{"formula": "intermetallic Zr2TaRu6Al3", "sg": "Cmmm, orthorhombic", "xc": "AM05", "density of states within about 0.4 eV of the Fermi level [states/eV per atom]": 0.470}
{"formula": "hafnium tin lead arsenide Hf4SnPbAs6", "sg": "I-42m, tetragonal", "case": "+1.6% isotropic strain within the (100) plane", "xc": "OFR2", "remark": "doubtful", "density of states within about 0.4 eV of the Fermi level [states/eV per atom]": 0.406}
{"formula": "intermetallic Ag5Pt", "sg": "Pmmm, orthorhombic", "xc": "HSE12s", "density of states within about 0.4 eV of the Fermi level [states/eV per atom]": 0.241}
{"formula": "hafnium niobium vanadium nitride HfNbVN3", "sg": "P312, trigonal", "xc": "PBEsol+SOC", "density of states within about 0.4 eV of the Fermi level [states/eV per atom]": 0.465, "largest spin moment on one atom [μB]": 1.040, "largest orbital moment on one atom, in size [μB]": 0.035}
{"formula": "Sc3AlO", "sg": "Pm-3m", "xc": "DFT-HSE06", "density of states within about 0.4 eV of the Fermi level [states/eV per atom]": 0.550}
{"formula": "intermetallic MnCu", "sg": "P4/mmm, tetragonal", "xc": "PBEsol+SOC", "density of states within about 0.4 eV of the Fermi level [states/eV per atom]": 0.738, "largest spin moment on one atom [μB]": 2.923, "largest orbital moment on one atom, in size [μB]": 0.019}
{"formula": "Nb4VCrC2N4", "sg": "Cm, monoclinic", "case": "-1.5% isotropic strain within the (100) plane", "xc": "DFT-r2SCAN", "density of states within about 0.4 eV of the Fermi level [states/eV per atom]": 0.359, "energy relative to the unstrained cell [meV/atom]": 10.39, "mean in-plane stress, positive in tension [GPa]": -11.19}
{"formula": "B2 PdAl", "xc": "DFT (LDA)", "density of states within about 0.4 eV of the Fermi level [states/eV per atom]": 0.316}
{"formula": "LaAg3Au", "sg": "Imm2", "xc": "DFT (LDA)", "density of states within about 0.4 eV of the Fermi level [states/eV per atom]": 0.430}
{"formula": "yttrium silver telluride Y2Ag2Te", "sg": "Amm2, orthorhombic", "xc": "DFT-HSE06", "density of states within about 0.4 eV of the Fermi level [states/eV per atom]": 0.712}
{"formula": "PdPtAg10", "sg": "C2/m", "xc": "DFT-PBEsol", "density of states within about 0.4 eV of the Fermi level [states/eV per atom]": 0.274, "shear modulus (Hill average) [GPa]": 41.38, "Young's modulus (Hill average) [GPa]": 112.7, "highest zone-centre vibration of the computed cell [cm⁻¹]": 190.7, "energy of mixing from PdAg5 and PtAg5 in the Cmmm structure [meV/atom]": -1.999, "Poisson's ratio (Hill average)": 0.362}
{"formula": "Ta2HfAl9", "sg": "Fmmm", "xc": "DFT-PBEsol", "density of states within about 0.4 eV of the Fermi level [states/eV per atom]": 0.242, "shear modulus (Hill average) [GPa]": 102.8, "Young's modulus (Hill average) [GPa]": 243.8, "Poisson's ratio (Hill average)": 0.186, "longitudinal speed of sound in a polycrystal [km/s]": 6.272, "transverse speed of sound in a polycrystal [km/s]": 3.894}
{"formula": "intermetallic Mo2WRu3Ni6", "sg": "C2/m, monoclinic", "case": "-3.6% (001) biaxial strain, out-of-plane dimension fixed", "xc": "DFT-PBEsol", "density of states within about 0.4 eV of the Fermi level [states/eV per atom]": 0.810, "energy relative to the unstrained cell [meV/atom]": 76.30, "mean in-plane stress, positive in tension [GPa]": -30.41}
{"formula": "vanadium tantalum niobium carbide V3Ta2NbC6", "sg": "P-3m1, trigonal", "xc": "DFT-HSE06", "density of states within about 0.4 eV of the Fermi level [states/eV per atom]": 0.323}
{"formula": "copper aluminum gallium germanide Cu4Al3GaGe4", "sg": "I4mm, tetragonal", "xc": "DFT-HSE06", "density of states within about 0.4 eV of the Fermi level [states/eV per atom]": 0.260, "elastic constant C11 [GPa]": 86.53, "elastic constant C12 [GPa]": 94.24, "elastic constant C13 [GPa]": 69.86, "elastic constant C33 [GPa]": 177.0, "elastic constant C44 [GPa]": 23.65}
{"formula": "NbW2Mo9", "sg": "Immm", "case": "+1.5% biaxial strain in the (010) plane, other dimensions held", "xc": "DFT-PBEsol", "density of states within about 0.4 eV of the Fermi level [states/eV per atom]": 0.592, "energy relative to the unstrained cell [meV/atom]": 13.34, "mean in-plane stress, positive in tension [GPa]": 8.904}